HSE06 predicts that Cu1 Ga4 Ir3 La2 in P-4m2 (-1% equibiaxial strain in (110)) has a calculated band-gap energy of 0.00 eV.